First-principles data

crystal  space group  case  method  remark  result
NbWTe4  -  atomically thin sheet  DFT-PBEsol  -  electronic density of states near the Fermi level (within about 0.2 eV) 0.676 states/eV per atom
hafnium ditelluride  P-3m1  -1.5% uniaxial strain along [1-100]  PBE+D3(BJ)  -  frequency of the lowest Γ-point optical mode (negative values denote imaginary frequencies) 103.9 cm⁻¹
ZnAuAg2  Pmm2  -  PET-OMat-S (machine-learned potential)  without LO-TO splitting  highest Γ-point phonon frequency 173 cm⁻¹
ordered LiScSi0.5Ge1.5O6  P1  -  PBE0  -  calculated lowest direct bandgap 6.553 eV
CoPt2NiSi4  Pm  -  DFT (LDA)  -  electronic density of states near the Fermi level (within about 0.2 eV) 0.300 states/eV per atom
Cd2ZnSeTe2  P3m1  -0.75% biaxial strain in the (0001) plane  DFT-PBEsol  -  average volume per atom 29.8 Å^3/atom
CdInAlO4  R3m  -  PBEsol+U  -  effective mass of electrons 0.22 mₑ
ordered In0.5Ga0.5P0.75As0.25  R3m  -3% uniaxial strain along [0001]  rSCAN  -  calculated lowest direct bandgap 0.596 eV